Simulation summary

Formula  experiment  Theory  Computed smallest valence-to-conduction band separation at the same k-point [eV]
stibiocolumbite (NbSbO₄)  band gap 3.12 eV (powder)  HSE  3.81